Computed values

AgPtTeO6 (C2/c), (001) surface, ending in 3 O over PtTe, from the bulk band edges
functional: r²SCAN
electron affinity: 8.43 eV

hexagonal BTO, (10-10) surface, a half-occupied layer of Ba2Ti2 termination above O, from the bulk band edges
functional: HSE06
electron affinity: 0.89 eV
observed: BaTiO3 (P4mm): electron affinity = 3.82 eV

Cu3POSe3 (Cm), (001) surface, ending in half a plane of Cu over 2 Se, from the bulk band edges
functional: HSE06
electron affinity: 3.52 eV

Ti2Si2O7 (No. 12), (110) surface, 2 O termination above Ti, from the bulk band edges
functional: r2SCAN+U
electron affinity: 3.07 eV

BiAlO4 (Cmmm), (331) surface, ending in O over BiAlO2, from the bulk band edges
functional: HSE06
electron affinity: 7.20 eV

Lu2TiO5 (No. 62), (101) surface, O termination above Ti, Lu, O, 2 O, O, O, Ti, Lu, LuO and O, from the bulk band edges
functional: r²SCAN
electron affinity: 2.88 eV

CaMoF6 (No. 148), (01-12) surface, F termination above 2 F, from the bulk band edges
functional: r2SCAN+U
electron affinity: 5.41 eV

ordered Mg0.5Cd0.5O (No. 166), (01-12) surface, O termination above MgCd, from the bulk band edges
functional: HSE06
electron affinity: 5.51 eV

SbO(AsO4) (No. 19), (010) surface, O termination above OAs, a half-occupied layer of O, O, Sb, O and O, from the bulk band edges
functional: r²SCAN
electron affinity: 8.68 eV

Cu3In3SiSe8 (P-4), (110) surface, ending in Cu2In2Se4 over 2 Se, from the bulk band edges
functional: HSE06
electron affinity: 4.58 eV

SrBiSe2F (P4/nmm), (112) surface, ending in SrSe over Bi, from the bulk band edges
functional: HSE06
electron affinity: 3.86 eV

thortveitite-type magnesium pyroarsenate, (010) surface, Mg termination above 2 O, from the bulk band edges
functional: HSE06
electron affinity: 3.01 eV